Calculated properties

Task: estimate the HSE result for a Si atom (bonded to 3 C at 1.82 to 1.92 Å; 0.0 Å from the defect's centre; 0.8 Å into the 4H-SiC from the interface) at a Si dangling bond (backed by three C) (charge 0; spin moment 1 μB; 0.8 Å into the 4H-SiC from the interface) in a stack of SiO2 on (11-20) 4H-SiC (remark: one small model of the interface).
Answer: intrinsic-atomic-orbital (IAO) charge of Si (ground state) 0.81 e

Task: estimate the HSE result for a Si atom (bonded to 1 H at 1.59 Å and 3 Si at 2.33 to 2.34 Å; bonded to the added H; 8.6 Å into the Si from the interface) at interstitial H (charge +1; 8.3 Å into the Si from the interface) in a stack of model structure 3 for the SiO2-on-Si(001) system (remark: one small model of the interface).
Answer: intrinsic-atomic-orbital (IAO) charge of Si (ground state) 0.23 e

Task: estimate the HSE result for a Si atom (bonded to 3 O at 1.61 to 1.63 Å and 1 Ge at 2.40 Å; 0.8 Å into the amorphous SiO2 from the interface) in a stack of SiO2 on relaxed Si0.75Ge0.25(001) (remark: one small model of the interface; the alloy is an ordered stand-in).
Answer: intrinsic-atomic-orbital (IAO) charge of Si (ground state) 1.49 e

Q: What does HSE give for a Si atom (bonded to 1 O at 1.66 Å and 2 Si at 2.35 to 2.36 Å; 0.0 Å from the defect's centre; 0.4 Å into the Si from the Si/SiO2 interface at the channel's upper face) at a Si dangling bond (backed by two Si and one O) (charge 0; spin moment 1 μB; 0.4 Å into the Si from the Si/SiO2 interface at the channel's upper face) in a stack of HfO2/SiO2:N/Si(001) (remark: one small model of the interface)?
A: The intrinsic-atomic-orbital (IAO) charge of Si (ground state) is 0.55 e.